Calculated properties

- AgCu₄Tm (210) [#216]: r2SCAN γ_surf 1.68 J m⁻²
- chalcopyrite magnesium silicon arsenide [#122]: Boltzmann equation in the hybrid HSE06 κ_C/(κ_P + κ_C) at 300 K (phonon BTE, HSE06) 0.63 %, lattice thermal conductivity anisotropy ratio κ_max/κ_min at 300 K (BTE, HSE06) 1.00, lowest principal lattice thermal conductivity (LTC) at 300 K from an HSE06 phonon BTE calculation 19.91 W m-1 K-1, HSE06 average phonon linewidth-to-frequency ratio at 300 K 0.5 %, direction-averaged lattice thermal conductivity κ_lat at 300 K from the HSE06 phonon BTE 19.93 W m-1 K-1
- Sn₃Ba₂O₈ [#186]: HSE06 lattice thermal conductivity (LTC) along the highest-LTC direction, HSE06-BTE, 300 K 3.96 W m-1 K-1
- V₂Tl₂Rb₂O₇ [#164]: Boltzmann equation in r2SCAN+U mean relative phonon linewidth at 300 K (BTE, r2SCAN+U) 8.45 %
- Cu₂AgAsTe₄ [#82], temperature: 300: Boltzmann equation in r2SCAN (remark: without scattering by electrons; metallic, and in good metals electrons carry most of the heat; the lattice part leaves out scattering by electrons, so may be too high) average κ_L at 300 K (BTE, r2SCAN) 2.29 W m-1 K-1, κ_lat along the lowest-conductivity axis (T = 300 K, r²SCAN) 2.01 W m-1 K-1, r2SCAN anisotropy ratio (max/min) of the lattice thermal conductivity κ_L at 300 K 1.21
- Co₄PrSrP₄ [#123]: r2SCAN elastic shear modulus 58 GPa, elastic modulus 146 GPa
- tetragonal ZrOS [P4/nmm]: r2SCAN lattice thermal conductivity along the a axis at 300 K from the Boltzmann transport equation with r2SCAN 19.01 W m-1 K-1, b-axis lattice thermal conductivity at 300 K from the Boltzmann transport equation with r2SCAN 19.01 W m-1 K-1, lattice thermal conductivity along the c axis at 300 K (BTE, r2SCAN) 10.44 W m-1 K-1, cutoff MFP giving half of the total lattice thermal conductivity at 300 K by the BTE with the r2SCAN meta-GGA 18.5 nm, direction-averaged phonon thermal conductivity of the isotopically pure crystal at 300 K from the Boltzmann transport equation with r2SCAN 16.57 W m-1 K-1, four-phonon contribution to the total scattering rate of heat-carrying phonons at 300 K (BTE, r2SCAN) 3.5 %
- IrRhB [#62]: r2SCAN ΔE_f -0.28 eV per atom